Calculated properties

formula; space group; system; functional; remark; vF (Fermi-surface average) [×10⁵ m/s]
Tl; #225; r2SCAN-relaxed structure; r2SCAN with spin–orbit coupling; the lattice has imaginary phonons at 295 K in one or more functionals; 12.6